Calculated properties

the reaction C2H5* → CH3* + CH2* on Mo(111) was studied in r2SCAN+rVV10//rev-vdW-DF2 (remark: not checked against measurements), where its energy of reaction with all species adsorbed separately equals -0.12 eV. Within binary-encounter-Bethe (BEB) theory on Hartree-Fock orbitals with an ωB97M-V threshold, gaseous HfCl3(NCO) (name: trichloro(isocyanato)hafnium) (remark: not checked against measurements; Hartree-Fock's electronic state may differ from DFT's) is found to have a total electron-impact ionization cross section at the peak of 15.9 Å² and a peak position of the electron-impact ionization cross section of 79 eV.